compound  system  functional  remark  binding energy Eb of the germanium 3d5/2 level with respect to the vacuum level of the surface without adsorbates (calibrated to one measured line) [eV]  EB(Ge 3d5/2) − EB(substrate Ge 3d5/2) [eV]  Ge 3d5/2 CLS in the initial-state approximation, relative to the substrate peak [eV]  core-hole screening contribution to the Ge 3d5/2 BE shift relative to the substrate signal [eV]
clean Ge(100)-p(2×2) with buckled dimers  surface Ge atom (bonded to 3 Ge, and to C of the adsorbate; 0.4 Å below the adsorbate-free surface's top heavy atom) beside intact adsorbed hexafluorobutadiene, coverage 0.78 per nm²  r2SCAN ΔSCF on r2SCAN+rVV10 geometries  its lab check passed, but had no case like this; a 3p hole stands in for the 3d one  33.53  -0.27  -0.39  0.12